Calculated properties

Formula & Case & Method & Remark & d$_{NN}$(Cl–Ru) at q = -1 [Å] & Δr(Cl) from the lattice site, q = -1 [Å] \\
\hline
FeSi-type ruthenium monosilicide & Cl dopant on a Si site & DD-RSH-CAM & this charge state isn't settled & 2.25 & 0.26 \\